Computed values

formula	symmetry	system	experiment	functional	remark	result
Ga3Ir2Fe	P4/mmm	in the unit cell of FeCo2Ga3	-	DFT (r2SCAN)	doubtful: it relaxed to a cell whose proportions differ from the given one's by over 8%	elastic stiffness c33 324.6 GPa; elastic stiffness c44 156.3 GPa; ν (Hill average) 0.349; longitudinal sound velocity vl (polycrystalline) 5.694 km/s; polycrystalline shear wave velocity 2.745 km/s; Debye temperature ΘD from the average sound velocity 401.1 K
Bi2MnBaO8	C2/m	-	-	PBEsol+DMFT	-	maximum dynamically screened moment of a d shell in the paramagnetic state 2.898 μ_B; largest instantaneous d-shell magnetic moment 3.115 μ_B
vacancy-ordered double perovskite Cs2TeCl6	Fm-3m	-	density 3.51 g/cm³ (cubic), a = 10.45 Å (J1_1 (K2PtCl6 type))	DFT-PBEsol	-	mass per unit volume 3.549 g/cm3; average nearest-neighbor distance ⟨dNN⟩ 2.799 Å; lattice parameter a 10.43 Å; average distance from the Cs site to its 12 nearest neighbors 3.688 Å
PbLi2GeS3Se	Cmc2_1	Cm configuration, 39% heteroatomic pairs	-	SCAN+rVV10	doubtful: it includes the strain energy of another functional's geometry	energy per atom referenced to the Cm-ordered phase with 50% unlike pairs 1.201 meV atom⁻¹